Calculations on Y at the Σ17 (530)[001] symmetrical tilt grain boundary in body-centred cubic Mo (solute on the Mo site 0.5 Å away from the interface plane, boundary area of 0.87 nm² per solute atom) with r²SCAN (remark: this method missed its lab check) yield an impurity segregation energy with respect to the substitutional position in bulk Mo (negative = attractive) of 0.06 eV.